Simulation summary

Task: estimate the r2SCAN result for Sr2PdUO6 in C2/m.
Answer: shortest U–O distance 1.98 Å, shortest Pd–O distance 2.02 Å and shortest Sr–O distance 2.43 Å

Q: What does r2SCAN+rVV10 give for Cs₂Sr₂NpS₆ in #12?
A: The average electron effective mass is 3.90 m₀.

Q: What does r2SCAN+U shifted to the HSE06 gap give for beta-Mn2V2O7 in C2/m?
A: The long-wavelength limit of the optical refractive index n∞ is 2.33, the high-frequency relative permittivity is 5.44, the optical constant n at 589 nm is 2.76, the Δn (long-wavelength limit) is 0.168, the optical anisotropy Δn (589 nm) is 0.429 and the absorption threshold for vertical transitions at α = 1 μm⁻¹ is 2.25 eV.

Task: estimate the r2SCAN result for TiTa₂Nb₂B₆ in #65.
Answer: reflectance at a wavelength of 450 nm 45 %, reflectance at a wavelength of 550 nm 49 %, reflectance at a wavelength of 633 nm 53 % and reflectance at a wavelength of 650 nm 54 %

Task: estimate the r2SCAN+rVV10 result for C₁₆H₁₈Cs₂N₄O₁₂V₂ in #2.
Answer: net spin moment 0.00 μB per atom

Q: What does r2SCAN+rVV10 give for C6H8CoO4 in C2/c?
A: The stiffness coefficient c46 is 8.5 GPa.

Q: What does r2SCAN give for ScIrPdAl in F-43m (remark: metallic, and in good metals electrons carry most of the heat)?
A: The Pugh's ductility index (B/G) is 5.84, the longitudinal wave velocity is 4.62 km/s, the transverse elastic wave velocity vt is 1.72 km/s, the average elastic wave velocity vm is 1.96 km/s, the T_Debye is 234 K and the glass limit of κ_lat is 0.72 W m-1 K-1.

Task: estimate the r2SCAN+rVV10 result for NiAuBi₄ in #15.
Answer: average Ni Bader charge -0.26 e, average Au Bader charge -0.66 e and average Bi Bader charge 0.23 e

Task: estimate the r2SCAN result for rhombohedral aluminium fluoride.
Answer: energy above the ground-state hull 0.0 meV/atom, cohesive energy of the solid 5.43 eV atom⁻¹ and volumetric mass density 3.25 g/cc
Measurements on it find a cohesive energy of 2067.5 kJ/mol (298.15 K, enthalpy of atomisation at 298 K) and a density of 3.07 g/cm³ (288 to 298 K).

Task: estimate the r2SCAN result for Mg₃VAu₁₂ in #123.
Answer: average Bader volume of Mg 5.6 Å3, average Bader volume of V 11.1 Å3 and average Bader volume of Au 20.7 Å3

Q: What does r2SCAN give for Nb₁₄VSn in #123?
A: The average Nb Bader charge is 0.05 e, the average V Bader charge is 0.29 e and the average Sn Bader charge is -0.96 e.

Q: What does r2SCAN give for AuIn3Sn2S8 in R3m?
A: The volumetric mass density is 5.20 g/cc.

Task: estimate the r2SCAN result for Y₂MnPt₃Ge₄ in #115.
Answer: germanium 4s occupation number per atom 1.4, germanium 4s band centre (filled states only, Fermi level at zero) -9.29 eV, germanium 4p occupation number per atom 3.0 and germanium 4p band centre (filled states only, Fermi level at zero) -3.85 eV

Q: What does r2SCAN give for BaGe2O5 in Cmce?
A: The average electron effective mass is 0.33 m₀.

Q: What does HSE06 give for Na4Ni7(PO4)6 in Cm?
A: The computed minimum direct band gap is 4.78 eV.

Q: What does r2SCAN give for ScCoIrSi₂ in #119?
A: The scandium 3d occupation number per atom is 1.9, the scandium 3d band centre (filled states only, Fermi level at zero) is -2.40 eV, the cobalt 3d occupation number per atom is 8.0, the cobalt 3d band centre (filled states only, Fermi level at zero) is -1.94 eV, the iridium 5d occupation number per atom is 8.1 and the iridium 5d band centre (filled states only, Fermi level at zero) is -4.03 eV.

Task: estimate the r2SCAN+rVV10 result for Nb4SiTe4 in Pbam.
Answer: 4d-projected local density of states at the Fermi level per eV per niobium atom 0.13, 3p-projected local density of states at the Fermi level per eV per silicon atom 0.003, 5s-projected local density of states at the Fermi level per eV per tellurium atom 0.001 and 5p-projected local density of states at the Fermi level per eV per tellurium atom 0.15

Q: What does r2SCAN give for ZrRhPdZn in #216?
A: The ωp is 5.19 eV, the rms band velocity at the Fermi level is 5.13 ×10⁵ m/s and the figure of merit ρ0λ is 9.78 ×10⁻¹⁶ Ω m².

Q: What does r2SCAN give for Mg₆Pt₅ in #65?
A: The 400–700 nm absorption cross section per volume of a sphere in water in the small-particle limit is 22 μm²/μm³ and the 700–1350 nm absorption cross section per volume of a sphere in water in the small-particle limit is 3.6 μm²/μm³.

Q: What does r2SCAN give for TiNbCu₄ in #71?
A: The G is 75.6 GPa, the elastic modulus is 197 GPa, the transverse contraction ratio is 0.30, the volumetric mass density is 8.26 g/cc, the inverse volume compressibility is 166 GPa and the universal anisotropy index A^U is 0.46.

Q: What does r2SCAN give for Hf₂FeSi₂ in #127?
A: The net spin moment is 0.00 μB per atom.

Q: What does r2SCAN give for AuAl in #62?
A: The formation enthalpy is -0.40 eV atom⁻¹.
As measured, AuAl (β) has a formation enthalpy of -77.4 kJ/mol.

Q: What does r2SCAN give for Y₂PdIn in #123?
A: The average Bader volume of Y is 16.9 Å3, the average Bader volume of Pd is 28.6 Å3 and the average Bader volume of In is 33.9 Å3.

Q: What does r2SCAN give for Sc₄HfCo₅ in #123?
A: The main component Vzz of the EFG tensor at Hf is 4.31 ×10²¹ V/m², the η of the EFG at Hf is 0.00, the Hf quadrupolar coupling magnitude is 352 MHz and the highest zero-field quadrupole resonance frequency of the Hf nuclei is 75.3 MHz.